DFT results

Crystal  Symmetry  System  Functional  Remark  Result
Sr2Ir3AgSn4  P-4m2  -  GGA-PBEsol  -  DOS near E_F (about ±0.4 eV) 0.605 states/eV per atom
W5V2C2N5  P3m1  W-site Mo (Mo_W) (site 4 of 5), 20% Mo doping  r²SCAN  -  DOS near E_F (about ±0.4 eV) 0.324 states/eV per atom
Zn6AuMn  P4/mmm  Zn-site Ag (Ag_Zn) (next to 4 Mn and 8 Zn), 16.7% Ag doping  HISS  -  DOS near E_F (about ±0.4 eV) 0.221 states/eV per atom; spin polarization near E_F -14.95 %; net μ_spin per cell 4.44 μ_B; maximum local spin moment 4.545 μ_B
Co5Rh4  I4/mmm  Co-site Zn (Zn_Co) (next to 8 Co and 4 Rh), on 1 of 15 sublattice sites  GGA-PBEsol  -  DOS near E_F (about ±0.4 eV) 1.402 states/eV per atom; spin polarization near E_F -15.66 %; net μ_spin per cell 26.52 μ_B; maximum local spin moment 1.645 μ_B
RhIr4  R-3m  -  GGA-PBEsol  -  DOS near E_F (about ±0.4 eV) 1.013 states/eV per atom
ordered Ta0.5Nb0.5Mo3  P4/mmm  neutral Nb-on-Mo antisite defect (Nb_Mo) (site 3 of 3), simulation box of 32 atoms  rev-vdW-DF2  -  DOS near E_F (about ±0.4 eV) 0.550 states/eV per atom
NiFe5  P-1  -  GGA-PBEsol  doubtful: it relaxed to a cell whose proportions differ from the given one's by over 8%  DOS near E_F (about ±0.4 eV) 1.021 states/eV per atom; spin polarization near E_F -24.28 %; Hill shear modulus 73.86 GPa; Young's modulus (Voigt–Reuss–Hill average) 195.1 GPa; maximum local spin moment 2.538 μ_B; Poisson's ratio (Hill) 0.321
Ti6ZrSb6  P6/mmm  -  optB88-vdW  -  DOS near E_F (about ±0.4 eV) 0.601 states/eV per atom
Ti5ScN6  C2/m  neutral N-site vacancy (V_N) (site 2 of 2), simulation box of 36 atoms  optPBE-vdW  -  DOS near E_F (about ±0.4 eV) 0.403 states/eV per atom
L12 TiAl3  Pm-3m  Zn substituting for Al, 1 in 24  r2SCAN+rVV10  -  DOS near E_F (about ±0.4 eV) 0.498 states/eV per atom
Al2Cu9Sc  C2/m  neutral Cu-on-Al antisite defect (Cu_Al), simulation box of 36 atoms  mBEEF  -  DOS near E_F (about ±0.4 eV) 0.443 states/eV per atom
FeV3  Pm-3n  Fe-site Cr (Cr_Fe), on 1 of 8 sublattice sites  GGA-PBEsol  -  DOS near E_F (about ±0.4 eV) 0.888 states/eV per atom